Sr4CaZn in P4/mmm | r2SCAN meta-GGA | lattice constant a 4.030 Å | lattice parameter c 16.45 Å | ρ 2.834 g/cc | avg. NN distance rNN 3.715 Å
MgCdHg2Te4 in I-42m, #121 | DFT (PBEsol) | lattice constant a 6.502 Å | lattice parameter c 12.94 Å | ρ 6.364 g/cc | avg. NN distance rNN 2.800 Å